Crystal	Space group	Case	Theory	Result
Ca3CdO4	I4/mmm	-	DFT-HSE06	calculated least direct gap 4.15 eV; calculated band gap with spin-orbit coupling 3.28 eV
ZnGe2P2	I4_1/amd	-	DFT-HSE06	calculated least direct gap 0.20 eV
L21 Ni2TiIn (111) surface	-	without spin polarization	DFT-r2SCAN	surface energy 1.97 J/m2
Pd3Au6Sn	Cmmm	-	r2SCAN+rVV10	volume 16.7 Å³/atom
KAl7Si2F30	R-3	-	DFT-HSE06	calculated band gap 9.43 eV
Co3GaGe2	P6/mmm	double counting: fixed, kelvin: 600	r2SCAN+DMFT at 600 K with a fixed double counting	magnetic ions' share of the states at the poorer edge of the gap by DMFT, taken as 0 if there is no gap or a wide band sets it 0.00 %
Sr4Sb6O19	I23	-	r2SCAN+rVV10	energy of formation -2.21 eV/atom
MgAl2TeSe3	Cm	-	DFT-HSE06	calculated least direct gap 2.53 eV; calculated band gap with spin-orbit coupling 2.35 eV
SrYSc4Ga2Si2S2	Pmmn	-	DFT-r2SCAN	density 4.13 g/cm³; energy above competing phases 45 meV/atom; cohesive energy 4.86 eV/atom; states at Fermi level 0.50 per eV per atom
LiSrCaAlSbSe2	R-3m	V_Se⁰ center, Se-rich	DFT-r2SCAN	defect formation energy 5.16 eV
Zn4Ga3Al5O16	P2	-	DFT-HSE06	volume 9.8 Å³/atom
MgTaIrZn	F-43m	-	DFT-r2SCAN	energy of formation -0.34 eV/atom
Sr2Cu2CoO2S2	I4/mmm	-	DFT-HSE06	calculated band gap 2.64 eV
PbTi8Ge15O48	P1	-	DFT-HSE06	energy of formation -2.12 eV/atom
Sr23CePoTe7O48	P-1	-	r2SCANh	volume 14.9 Å³/atom
Y2Ru3Si3	Pmmn	-	DFT-r2SCAN	density 6.61 g/cm³; energy above competing phases 152 meV/atom; cohesive energy 5.93 eV/atom; states at Fermi level 0.55 per eV per atom
ordered In0.75Ga0.25N	I-42m	-	DFT-r2SCAN	shear modulus 66 GPa; Young's modulus 172 GPa
Cs2Na2SnSi11As8P4	Pm	-	DFT-r2SCAN	density 3.15 g/cm³; energy above competing phases 27 meV/atom; cohesive energy 3.68 eV/atom
MgZnInIrTeO8 (100) surface	P2_1	slab: large	the study of adsorption in HSE06 (starting from r2SCAN's structures)	adsorption energy of OH by HSE06 1.30 eV
AgHgCdInSe4	I-4	-	r2SCAN+rVV10	volume 28.1 Å³/atom
Ta4C5	I4/m	-	DFT-r2SCAN	energy of formation -0.23 eV/atom
Cs10Mg7Zn3As10	C222	-	DFT-HSE06	calculated least direct gap 1.57 eV; calculated band gap with spin-orbit coupling 1.41 eV
rocksalt scandium bismuthide	-	-	r2SCAN+rVV10	net moment 0.00 μB/atom
CsIrGa4Sb2	P4/mmm	-	DFT-r2SCAN	net moment 0.00 μB/atom